Calculated properties

r²SCAN on r²SCAN+rVV10 geometries run on organosilicate glass (SiCOH) with one methyl group to three Si (modelled as Si30C10O55H30), one triplet O2 molecule, at one cell's lowest site, centred 2.75 Å from the nearest atom of the undisturbed glass, closest contact O to H 2.55 Å (remark: not checked against measurements; the glass is a bond-switching model; the search can miss sites where the gas takes an electron or reacts) finished: ΔE_sol (free gas → dissolved state, negative if exothermic) = -0.07 eV
r²SCAN run on Al1 N2 Ti1 in I4_1/amd, point defect Sn_i, atomically ordered alloy (remark: not checked against measurements; a lower, disordered structure isn't counted; it pushes an atom of Al off its site) finished: E_sol(Sn) vs. bulk Sn = 14.62 eV
r²SCAN on r²SCAN+rVV10 geometries run on glassy SiO_x at x = 1.5 (Si44O66 structural model), one H2O molecule, deepest energy well in a single cell, centered 2.77 Å from the closest atom of the undisturbed matrix, with a closest contact of 1.92 Å between H and O (remark: not checked against measurements; the glass is a bond-switching model) finished: ΔE_sol (free gas → dissolved state, negative if exothermic) = -0.46 eV
r²SCAN run on Al1 Ni1 in Pm-3m, point defect Pd_Al, rich limits from the elemental reference phases or the onset of spontaneous vacancy formation, neglecting secondary compound phases (remark: not checked against measurements) finished: defect formation energy of dissolved Pd, Ni-rich chemical potentials, bulk Pd reference = -0.33 eV, defect formation energy of dissolved Pd, Al-rich chemical potentials, bulk Pd reference = 0.72 eV